Q: What does rVV10 give for C22H14N2O2S (space group C2/c) (+1.6% equibiaxial strain in (100), other strain components zero) (remark: doubtful)?
A: The electron band mass is 4.24 m_e.

Task: estimate the DFT (PBEsol) result for the scandium silver hafnium sulfide ScAgHfS4 (space group Imma).
Answer: electron band mass 0.22 m_e

Q: What does DFT (PBEsol) give for K5AuCl4 (space group C2/m) (remark: doubtful)?
A: The electron band mass is 0.84 m_e.

Q: What does PBEsol+U give for Nb2MoO8 (space group Cmm2) (on the lattice of V2MoO8)?
A: The electron band mass is 0.70 m_e.

Q: What does DFT (PBEsol) give for Li2BeSiTe4 (space group P1) (under biaxial strain of +1.5% in the (001) plane)?
A: The electron band mass is 0.52 m_e.

Q: What does r2SCAN+rVV10 give for ZnMn2TiO6 (space group R3) (+1.5% biaxial strain in the (0001) plane, other dimensions held)?
A: The electron band mass is 2.32 m_e.

Task: estimate the DFT (PBEsol) result for Cs2KHSe2O8 (space group C2/m).
Answer: electron band mass 0.57 m_e

Task: estimate the r2SCAN meta-GGA result for Sr4SeTe3 (space group Cmmm) (under uniaxial strain of -1.2% in the [100] direction) (remark: doubtful).
Answer: electron band mass 0.36 m_e

Task: estimate the optPBE-vdW result for calcium fluosilicate (space group R-3).
Answer: electron band mass 0.58 m_e

Q: What does PBEsol+SOC give for the potassium plutonium chloride K2PuCl6 (space group P-3m1) (remark: doubtful: the gap is so narrow that the bands may be inverted)?
A: The electron band mass is 5.09 m_e.

Q: What does HSE06+D3(BJ) give for C20H12F2N4O4 (space group Cc) (remark: doubtful: the cells may differ in a second way, such as a distortion that only some of them made, so their differences needn't come from the stated change)?
A: The electron band mass is 5.43 m_e.

Q: What does r2SCAN+D3(BJ) give for C17H22B10 (space group P-1) (remark: doubtful)?
A: The electron band mass is 5.66 m_e.

Task: estimate the r2SCAN+D3(BJ) result for IrAsO2F6 (space group Cmmm).
Answer: electron band mass 2.19 m_e

Q: What does GAM give for Mg3STe2 (space group P3m1)?
A: The electron band mass is 0.25 m_e.

Task: estimate the SCAN result for LiSeAsS (space group Cm) (+1% equibiaxial strain in (100), other strain components zero).
Answer: electron band mass 0.13 m_e

Task: estimate the rSCAN result for InBiSe2 (space group R3m) (+1.5% uniaxial strain along [1-100], other dimensions held).
Answer: electron band mass 0.25 m_e

Task: estimate the MS-B86bl result for ZrSnSi2O8 (space group I-4).
Answer: electron band mass 0.47 m_e

Task: estimate the PBEsol+SOC result for Ba2LaSbO6 (space group Fm-3m) (in the unit cell of Ba2DySbO6).
Answer: electron band mass 0.53 m_e

Task: estimate the DFT-LDA result for the strontium tantalum chloride SrTaCl7 (space group P21/m).
Answer: electron band mass 2.01 m_e

Q: What does AM05 give for dilithium cyanamide (space group I4/mmm)?
A: The electron band mass is 0.76 m_e.

Task: estimate the r2SCAN meta-GGA result for the barium scandium silver selenide BaScAgSe3 (space group P21/m) (under biaxial strain of +1.6% in the (001) plane).
Answer: electron band mass 0.57 m_e

Task: estimate the HSE03 result for the rubidium tantalum telluride Rb3TaTe4 (space group I-43m).
Answer: electron band mass 0.80 m_e

Task: estimate the SG4 result for Li10Zn4O9 (space group P42/nmc) (+0.5% biaxial strain in the (001) plane).
Answer: electron band mass 0.49 m_e

Task: estimate the r2SCAN meta-GGA result for Ca2AsI (space group P3m1) (+1.12% shear strain between [0001] and [1-100]) (remark: doubtful).
Answer: electron band mass 0.76 m_e